First-principles data

Q: What does r2SCAN and PBEsol+U give for BaFe2S3 in Pm?
A: The static dielectric constant κ is 18.

Q: What does DFT-r2SCAN give for Fe4Rh5Au in P4/mmm?
A: The EFG V_zz (Au) is 2.39 ×10²¹ V/m², the EFG asymmetry parameter η at the Au site is 0.00, the Au quadrupolar coupling magnitude is 31.6 MHz and the highest nuclear quadrupole resonance frequency of gold is 15.8 MHz.

Task: estimate the r2SCAN + spin-orbit coupling result for Rb2TcI2Cl4 in I4/mmm.
Answer: orbital magnetic moment of technetium with spins along the a axis 0.046 μ_B

Q: What does r2SCAN with HSE06 band edges give for the H_i defect in rhodium(III) fluoride (RhF3) in #167?
A: The (0/-) acceptor level above the valence band is 2.65 eV and the (0/-) acceptor level below the conduction band is 0.49 eV.

Task: estimate the r2SCAN+rVV10 shifted to the HSE06 gap result for C15H12F3N3 in #2.
Answer: Abbe number V_d 10

Task: estimate the DFT-HSE06 result for the Ni_Ga defect in a-InGaZnO (atomic ratio In:Ga:Zn:O = 14.3:14.3:14.3:57.1) (remark: this method missed its lab check; a learned potential made the glass; only 2 of 6 sites gave a value).
Answer: σ[ε_vert(0→+1) − E_VBM] over sites 0.07 eV

Task: estimate the DFT-r2SCAN result for Rb2AmO3 in #12.
Answer: volume per atom 19 Å³ per atom

Task: estimate the DFT-HSE06 result for Al on Ge's site in zinc-blende GeSi in F-43m (remark: this method failed its lab check on such levels).
Answer: (0/-) acceptor level below the conduction band 1.07 eV

Task: estimate the DFT-r2SCAN result for YTaIr2Sb2 in #31.
Answer: EFG asymmetry parameter η at the Ta site 0.53

Task: estimate the r2SCAN with HSE06 band edges result for vanadium at the Mg position in magnesium aluminium oxide spinel in #227.
Answer: (3+/2+) triple donor level above the valence band 1.86 eV, (3+/2+) triple donor level below the conduction band 5.32 eV, (2+/+) double donor level above the valence band 2.50 eV, (2+/+) double donor level below the conduction band 4.67 eV, (+/0) donor level above the valence band 5.28 eV and (+/0) donor level below the conduction band 1.89 eV

Q: What does DD-RSH-CAM give for the Cr_Ge defect in BaAg2GeSe4 in #23 (remark: further charges may be stable)?
A: The (-/2-) double acceptor level above the valence band is 0.59 eV and the (-/2-) double acceptor level below the conduction band is 0.73 eV.

Task: estimate the r2SCAN with HSE06 band edges result for the Cu_i defect in beta-beryllium monoxide (remark: further charges may be stable).
Answer: no. of unpaired electrons for defect charge +3 2

Task: estimate the HSE06 + spin-orbit coupling result for electron carriers in Cu3VTeS3 in #160.
Answer: Seebeck coefficient α for a doping density of 1e+18/cm³ at 900 K -836 μV/K, Seebeck coefficient α for a doping density of 1e+19/cm³ at 900 K -642 μV/K, Seebeck coefficient α for a doping density of 1e+20/cm³ at 900 K -444 μV/K and Seebeck coefficient α for a doping density of 1e+21/cm³ at 900 K -248 μV/K

Task: estimate the DFT-r2SCAN result for YMgPt2Al2 in #164.
Answer: EFG V_zz (Pt) 22.5 ×10²¹ V/m² and EFG asymmetry parameter η at the Pt site 0.00

Task: estimate the r2SCAN+rVV10 and r2SCAN result for InIrSe3 in R-3.
Answer: m_pol (holes) 1.3 m_e

Task: estimate the r2SCAN with HSE06 band edges result for the Ga_Nb defect in Ba2GaNbO6 in #225.
Answer: (-/2-) double acceptor level above the valence band 1.13 eV and (-/2-) double acceptor level below the conduction band 3.68 eV

Task: estimate the DFT-r2SCAN result for Ca on La's site next to interstitial H in rhombohedral LaAlO3 in R-3c.
Answer: metastable (-/2-) double acceptor level above the valence band 2.79 eV

Q: What does r2SCAN + spin-orbit coupling give for La2TiVO6 in P21/c?
A: The μ_orb of V (spins ∥ [1 0 −2]) is -0.024 μ_B.

Q: What does DFT-r2SCAN give for CaLaIrGa in #38?
A: The EFG V_zz (Ir) is -28.4 ×10²¹ V/m², the EFG asymmetry parameter η at the Ir site is 0.65, the Ir quadrupolar coupling magnitude is 560 MHz and the highest nuclear quadrupole resonance frequency of iridium is 299 MHz.

Q: What does r2SCAN + spin-orbit coupling give for CoTa2S5 in Cmcm?
A: The anisotropy constant K is 0.34 MJ/m³ and the magnetocrystalline anisotropy energy is 0.33 meV per magnetic atom.

Q: What does HSE06 with a spin-orbit shift give for PbBi2Te4 on HfS2?
A: The calculated energy gap of HfS2 is 2.007 eV and the calculated energy gap of PbBi2Te4 is 0.449 eV.

Task: estimate the DD-RSH-CAM result for the V_S defect in Ag2CdSnSe3S in #8 (remark: further charges may be stable).
Answer: (2+/0) transition level above the valence band 0.33 eV and (2+/0) transition level below the conduction band 0.78 eV

Task: estimate the r2SCAN with HSE06 band edges result for the Cl_O defect in Zn2BeO3 in #44 (Wyckoff site 2b, x = 0, y = 0.5, z = 0.3, growth conditions minimizing the defect formation energy) (remark: further charges may be stable).
Answer: formation energy for E_F in the middle of the band gap 0.20 eV

Q: What does r2SCAN+rVV10 give for Sr2Ag3AuSb4 in #115?
A: The Au quadrupolar coupling magnitude is 69.8 MHz and the highest nuclear quadrupole resonance frequency of gold is 34.9 MHz.

Q: What does r2SCAN+rVV10 give for Tl2PuS2Cl2 in Cmcm?
A: The cohesive energy of the solid is 3.85 eV per atom and the theoretical density is 6.53 g/cm³.

Task: estimate the DFT-r2SCAN result for V2Te9 in #15.
Answer: mean spins by Hirshfeld partitioning (V) 1.52 μB

Task: estimate the r2SCAN+rVV10 result for YPt2(100) grown on bismuth metasilicate (100) (remark: this method failed a lab check: work of separation).
Answer: work of separation (WoS) 2.38 J m-2

Q: What does DFT-r2SCAN give for VRuIrPt in Pmmm?
A: The EFG V_zz (Pt) is -2.72 ×10²¹ V/m² and the EFG asymmetry parameter η at the Pt site is 0.76.

Q: What does HSE06 + spin-orbit coupling give for holes in RbCu2Br3 in Cmcm (remark: The holes are so heavy that they may hop rather than move in bands, which the calculation assumes)?
A: The Seebeck coefficient α for a doping density of 1e+18/cm³ at 600 K is 808 μV/K, the Seebeck coefficient α for a doping density of 1e+19/cm³ at 600 K is 610 μV/K, the Seebeck coefficient α for a doping density of 1e+20/cm³ at 600 K is 412 μV/K and the Seebeck coefficient α for a doping density of 1e+21/cm³ at 600 K is 218 μV/K.

Q: What does r2SCAN+rVV10 give for Sr3GaBi in #12?
A: The 4d-projected local density of states at the Fermi level per eV per strontium atom is 0.18, the 4s-projected local density of states at the Fermi level per eV per gallium atom is 0.011, the 4p-projected local density of states at the Fermi level per eV per gallium atom is 0.46, the 6s-projected local density of states at the Fermi level per eV per bismuth atom is 0.003 and the 6p-projected local density of states at the Fermi level per eV per bismuth atom is 0.081.

Task: estimate the DFT-r2SCAN result for HfAu9 in C2/m.
Answer: EFG asymmetry parameter η at the Hf site 0.49

Q: What does DFT-r2SCAN give for iridium-193 Mössbauer spectra of Hf6IrSb2 in #189?
A: The ΔE_Q(Ir) is 6.42 mm/s, the EFG V_zz (Ir) is 41.6 ×10²¹ V/m² and the EFG asymmetry parameter η at the Ir site is 0.00.